{"formula": "PuNi5", "sg": "#191", "case": "+0.5% isotropic strain within the (0001) plane", "xc": "PBEsol", "remark": "doubtful", "electronic density of states near the Fermi level (within about 0.2 eV) [states/eV per atom]": 2.213, "degree of spin polarisation around EF [%]": 81.42, "largest local magnetic moment (spin contribution) [Bohr magnetons]": 4.484, "strain energy [meV/atom]": 0.683}